According to HSE06, AuSr₂Zn (space group R3m) has an atomic volume of 35.6 A^3/atom.
At the BLYP level, ordered BaZr₀.₅Ti₀.₅O₃ (space group Fm3̄m) shows a ΔHf of -3.35 eV atom⁻¹.
At the PBEsol level, beta-Bi₂O₁₁Ti₄ (-0.5% uniaxial strain along [010]) (remark: without LO-TO splitting) shows a highest Γ-point phonon frequency of 882 1/cm.
According to PBEsol, Cd2Hg3STe4 (space group Cm) has a bulk elastic modulus of 44 GPa.